{"compound": "the reaction MoO2Cl2* + H* → MoO2Cl* + HCl* on Mo/N-terminated β-Mo2N(001)", "method": "optB88-vdW//rev-vdW-DF2", "remark": "the same calculation in rev-vdW-DF2 missed its lab check; probably too high; only an estimate, as no saddle converged", "activation energy E_a (reference: reactants adsorbed separately) [eV]": 2.42}
{"compound": "CH3CC(a) → CH2CC(a) + H(a) on the Mo(110) facet", "method": "r2SCAN+rVV10//rev-vdW-DF2", "remark": "not checked against measurements", "reaction energy with each species adsorbed separately [eV]": 0.13}
{"compound": "P substituting for Sc at the Σ3 (112)[1-10] symmetric tilt grain boundary in L1_2 Al3Sc", "system": "most stable site, solute coverage of 1 atom per 1.64 nm²", "method": "r2SCAN", "solute-to-nearest-Sc distance for the P solute [Å]": 2.72, "solute-to-nearest-Al distance for the P solute [Å]": 2.74, "Bader charge of solute P [e]": -1.71, "Voronoi volume of the P solute [Å3]": 18.4}
{"compound": "the gas-phase dissociative electron attachment e⁻ + InH2(NEt2) → InH(NEt2)⁻ + H", "method": "B2GP-PLYP-D3(BJ)//ωB97X-D3(BJ)", "remark": "not checked against measurements", "thermodynamic threshold energy at 0 K [eV]": 1.31}
{"compound": "amorphous Si3N4 film surface with NH2 and NH site densities of 4.3 and 4.3 nm⁻², respectively", "system": "tricarbonyl(trimethylenemethane)ruthenium adsorbed on a full inhibitor layer of 2,2,6,6-tetramethyl-3,5-heptanedione (enol) (bound by Hthd + NH2* → C11H19O2* + NH3; 1.7 per nm²), cell footprint 1.16 nm²", "method": "transition-state theory on ωB97M-V//r2SCAN+rVV10", "remark": "not checked against measurements; one patch of a glass that a learned potential made; the slab has a lower form; with estimated vibrations", "log10 of the first-order rate constant for molecular desorption in s⁻¹ at 150 °C": 11.8, "log10 of the first-order rate constant for molecular desorption in s⁻¹ at 250 °C": 12.9}
{"compound": "pyridine adsorbed on Ru(0001), with a quarter layer of O in hcp hollows (2×2)", "system": "coverage 0.99 per nm², intact", "method": "rev-vdW-DF2", "remark": "not checked against measurements", "E_slab+ads − E_slab − E_ads,free [eV]": -1.42}
{"compound": "gaseous SiEtCl2", "system": "name: dichloro(ethyl)silicon", "method": "ωB97X-D3(BJ)", "center-to-ligand Si-C separation [Å]": 1.873, "center-to-ligand Si-Cl separation [Å]": 2.058, "θ_C-Si-Cl [deg]": 109, "angle subtended at Si by two Cl atoms [deg]": 108}
{"compound": "bare W(110)", "system": "reaction Mo(CO)6 → Mo(CO)5* + CO* at a full inhibitor layer of CF3COOH (bound by CF3COOH → C2OF3* + O* + ½ H2; 3.4 per nm²), 1.48 nm² cell", "method": "optB88-vdW//r2SCAN+rVV10", "remark": "not checked against measurements; the inhibitors move aside, over an unknown barrier", "reaction energy with the products still adsorbed, referenced to the separated reactants [eV]": -0.04}
{"compound": "the gas-phase dissociative ionization e⁻ + BCl3 → BCl2⁺ + Cl + 2 e⁻", "method": "B2GP-PLYP-D3(BJ)//ωB97X-D3(BJ)", "remark": "not checked against measurements", "thermodynamic threshold energy at 0 K [eV]": 12.31}
{"compound": "Br* + Si3H8* → HBr* + SiH3SiH2SiH2* on Si-terminated tetragonal MoSi2(112)", "method": "harmonic transition-state theory on r2SCAN+rVV10//rev-vdW-DF2", "remark": "the same calculation in rev-vdW-DF2 missed its lab check on barriers", "log10(k_f/s⁻¹) at 200 °C, per site at unit coverages": -0.8, "log10(k_f/s⁻¹) at 300 °C, per site at unit coverages": 1.4, "log10(k_f/s⁻¹) at 400 °C, per site at unit coverages": 3.0, "log10(k_rev/s⁻¹) at 300 °C, per site at unit coverages": 7.0}
{"compound": "CO* on Ru/Si-terminated RuSi(110) (CsCl-type)", "system": "0.97 nm² of surface per periodic cell", "method": "r2SCAN+rVV10//rev-vdW-DF2", "remark": "not checked against measurements", "ΔE_ads per adsorbate (mean, 1.0 nm^-2, negative = exothermic) [eV]": -1.87, "ΔE_ads per adsorbate (mean, 4.1 nm^-2, negative = exothermic) [eV]": -1.80, "ΔE_ads per adsorbate (mean, 6.2 nm^-2, negative = exothermic) [eV]": -1.73, "ΔE_ads per adsorbate (mean, 8.2 nm^-2, negative = exothermic) [eV]": -1.67, "ΔE_ads per adsorbate (mean, 9.3 nm^-2, negative = exothermic) [eV]": -1.49, "ΔE_ads per adsorbate (mean, 10.3 nm^-2, negative = exothermic) [eV]": -1.34}
{"compound": "H-covered InP(001)-2×2", "system": "reaction In(CH3)3(g) + H* → In(CH3)2* + CH4(g) (exchange with a surface group; the molecule's C atom bonds to the surface group's H atom, and the rest of the molecule stays on the surface) at a surface P atom, one H per dimer, 1.39 nm² cell", "method": "ωB97M-V//r2SCAN+rVV10", "remark": "not checked against measurements; includes a rearrangement after desorption", "E_des of the gaseous product [eV]": -0.38}
{"compound": "rutile O2Ti", "space_group": "P42/mnm", "system": "Zn_Ti, charge 0, atom: Zn with 5 O at 1.97 to 2.04 Å, part of the defect", "method": "HSE06 ΔSCF on r2SCAN geometries", "remark": "such values missed their lab check, which had only other elements", "ΔE_B(Zn 2p) relative to Zn_Ti (q = -2) [eV]": 0.38}
{"compound": "InGaZnO4 in the amorphous state", "system": "O atom (neighbours Ga at 1.78 Å (which has 3 O), Zn at 1.94 Å (5 O), Zn at 2.05 Å (6 O); 2.83 Å from the defect) at an O vacancy (charge +1; the missing O was bonded to 1 In, 1 Ga and 2 Zn; nearest metals Ga at 1.9 Å, Zn at 2.2 Å, Zn at 2.3 Å, In at 2.5 Å and Zn at 3.3 Å)", "method": "HSE06 on r2SCAN geometries", "remark": "a learned potential made the glass; it may ionize in a larger cell; this form is never the stable one in HSE06", "s-projected atomic spin population (PAW sphere) [electrons]": 0.005, "atomic p spin population (PAW sphere) [electrons]": 0.047}
{"compound": "amorphous In-Zn oxide (In:Zn = 1:3)", "system": "H atom (neighbours Zn at 1.80 Å (which has 3 O), Zn at 1.81 Å (4 O); nearest O at 2.33 and 2.49 Å) at an O vacancy holding two H (charge +1; as two H on metals; the missing O was bonded to 1 In and 3 Zn; nearest metals In at 1.9 Å, Zn at 2.1 Å, Zn at 2.2 Å, Zn at 2.4 Å and In at 3.3 Å)", "method": "LAK on r2SCAN geometries", "remark": "a learned potential made the glass; the structure isn't a minimum in HSE06; this form is never the stable one in HSE06", "s-projected atomic spin population (PAW sphere) [electrons]": 0.169}
{"compound": "reaction of HF with ScF2(H2O)–OSc(OH)2(H2O) (model compound for Sc2O3) that cleaves the Sc–O linkage in aqueous solution", "system": "plus 3 explicit H2O, etchant conc. 1 M, route beginning with attachment of the incoming group to the metal", "method": "LC-ωPBE-D3(BJ)/SMD//B3LYP-D4", "remark": "this method missed its lab check; rough, as its top isn't a saddle; the metal has fewer neighbors than in many solids, so may react far more easily than its film; the metal may hold too few waters; ωB97M-V's barriers on metals are below measured ones; forms with a further bridge, which can be much lower, were left out", "ΔG‡ at 25 °C (maximum rise in G from the reactants or any prior minimum) [kJ mol⁻¹]": 46.7, "log10(k_Eyring/s⁻¹) per bond at 25 °C with 1 mol/L etchant": 4.6}